trigonal MgZnSeS [P3m1, trigonal] | r²SCAN | centroid of the Mg-projected phonon DOS 273 1/cm | centroid of the Zn-projected phonon DOS 133 1/cm | centroid of the Se-projected phonon DOS 149 1/cm | centroid of the S-projected phonon DOS 240 1/cm
Cu2ZnGeSe4 [I-4] | r²SCAN | centroid of the Cu-projected phonon DOS 121 1/cm | centroid of the Zn-projected phonon DOS 144 1/cm | centroid of the Ge-projected phonon DOS 190 1/cm | centroid of the Se-projected phonon DOS 160 1/cm
MgZnGeO4 [P4122] | r²SCAN | centroid of the Mg-projected phonon DOS 359 1/cm | centroid of the Zn-projected phonon DOS 190 1/cm | centroid of the Ge-projected phonon DOS 285 1/cm | centroid of the O-projected phonon DOS 495 1/cm
Li8PbO6 [R-3] | r²SCAN | centroid of the Li-projected phonon DOS 428 1/cm | centroid of the Pb-projected phonon DOS 139 1/cm | centroid of the O-projected phonon DOS 376 1/cm
trigonal Sc2Hf3N4 [P-3m1, trigonal] | r²SCAN | centroid of the Sc-projected phonon DOS 283 1/cm | centroid of the Hf-projected phonon DOS 143 1/cm | centroid of the N-projected phonon DOS 491 1/cm
orthorhombic AgBiZnO4 [Imma, orthorhombic] | r²SCAN | mean vibrational frequency 270 1/cm | ΘD from the first moment of the phonon DOS 517 K | widest phononic band gap 0 1/cm | ZPVE 50.2 meV atom⁻¹ | cV(298 K) 0.330 J/g·K
LiSr3TaO6 [R-3c] | r²SCAN | centroid of the Li-projected phonon DOS 247 1/cm | centroid of the Sr-projected phonon DOS 147 1/cm | centroid of the Ta-projected phonon DOS 175 1/cm | centroid of the O-projected phonon DOS 375 1/cm
monoclinic Ca2FeSbO6 [P2_1/c, monoclinic] | r2SCAN+U | centroid of the Ca-projected phonon DOS 215 1/cm | centroid of the Fe-projected phonon DOS 245 1/cm | centroid of the Sb-projected phonon DOS 247 1/cm | centroid of the O-projected phonon DOS 421 1/cm
rhombohedral Ca3EuBr8 [R-3m, rhombohedral] | r2SCAN+rVV10 | centroid of the Ca-projected phonon DOS 175 1/cm | centroid of the Eu-projected phonon DOS 86 1/cm | centroid of the Br-projected phonon DOS 98 1/cm
tetragonal CrRhGeO6 [P4_2nm, tetragonal] | r2SCAN+U | mean vibrational frequency 429 1/cm | ΘD from the first moment of the phonon DOS 824 K | widest phononic band gap 54 1/cm | ZPVE 79.8 meV atom⁻¹ | cV(298 K) 0.485 J/g·K
orthorhombic Cs2KCoF6 [Immm, orthorhombic] | r2SCAN+U | centroid of the Cs-projected phonon DOS 62 1/cm | centroid of the K-projected phonon DOS 157 1/cm | centroid of the Co-projected phonon DOS 279 1/cm | centroid of the F-projected phonon DOS 236 1/cm
Zr2Ga [I4/mcm] | r²SCAN | centroid of the Zr-projected phonon DOS 142 1/cm | centroid of the Ga-projected phonon DOS 167 1/cm